Calculated properties

formation of MoOCl3 and HCl from MoOCl4 and a free H atom via gas-phase abstraction
functional: transition-state theory with Eckart tunneling on PBE0-D3(BJ)//ωB97X-D3(BJ)
remark: not checked against measurements
log10 of the bimolecular rate constant in cm³/(molecule·s) at 100 °C (high-pressure limit): -9.5
log10 of the bimolecular rate constant in cm³/(molecule·s) at 200 °C (high-pressure limit): -9.5
log10 of the bimolecular rate constant in cm³/(molecule·s) at 300 °C (high-pressure limit): -9.6
log10 of the bimolecular rate constant in cm³/(molecule·s) at 400 °C (high-pressure limit): -9.5

fourth transition state in the aqueous cleavage of the Si-O bond of Si(OPO(OH)2)(OSiH3)2-OSiH3 (a cluster model of SiO2) by water, 3 further explicit waters, in pure water, associative path; at this point: Si-O breaks
functional: ωB97M-V/SMD//B3LYP-D4
WBI of the Si–O bond to the leaving group: 0.20
charge of the central Si in Knizia's intrinsic atomic orbital scheme: 1.90 e
intrinsic atomic orbital (IAO) charge of the departing oxygen: -0.87 e

Ir(111) slab carrying adsorbed Ir(cyclo[C(CH2)CHCHCHCH])
functional: rev-vdW-DF2
minimum Ir-Ir bond length between adsorbate and surface: 2.49 Å
smallest bond length between C of the adsorbate and Ir of the surface: 2.18 Å
largest Ir-C bond length inside the adsorbate: 2.24 Å
maximum C–C bond distance in the adsorbate: 1.48 Å

gaseous HfI3⁺, cation of: hafnium triiodide
functional: ωB97M-V//ωB97X-D3(BJ)
lowest-energy spin multiplicity: 1

gas-phase reaction Ti(NMe2)3(NEt2) → Ti(NHEt)(NMe2)3 + C2H4
functional: PBE0-D3(BJ)
remark: not checked against measurements
ΔrH(298 K): 92.7 kJ/mol
ΔrS(298 K, 1 bar): 168 J/(mol K)

NH3 adsorbed on Si0.5Ge0.5(100)-(2×1), with one Cl on each dimer atom, coverage 0.82 per nm², intact
functional: r2SCAN+rVV10
remark: one random arrangement of the alloy
substrate deformation energy E_def,sub: 0.57 eV
ΔE_def of the adsorbate: 0.00 eV
interaction energy of adsorbate and substrate frozen in their adsorbed geometries: -1.10 eV
nonlocal correlation contribution to the adsorption energy (dispersion): -0.20 eV
adsorption-induced change in zero-point energy: 0.13 eV
highest harmonic wavenumber of the adsorbate: 3464 cm^-1

gas-phase reaction Si(CH3)3(N(C(CH3)(NCH(CH3)2))(CH(CH3)2)) → Si(CH3)3(N(C(CH3)(NH))(CH(CH3)2)) + CH3CHCH2
functional: ωB97M(2)//PBE0-D3(BJ)
remark: the same calculation in ωB97M-V missed its lab check on main-group barriers
ΔH‡(298 K), single step: 277.9 kJ/mol

alpha-Al2O3 (space group #167), W_i defect
functional: DD-RSH-CAM
d_NN(W–O) at q = +6: 1.76 Å
d_NN(W–O) at q = +2: 2.07 Å
d_NN(W–O) at q = +1: 2.12 Å
d_NN(W–O) at q = 0: 2.18 Å
d_NN(W–O) at q = -2: 2.18 Å